Within PET-OMAD-S (machine-learned potential), V<sub>2</sub>WGe<sub>6</sub> (C222) is found to have a G<sub>VRH</sub> of 107.8 GPa and a Young's modulus (Voigt–Reuss–Hill average) of 263.2 GPa.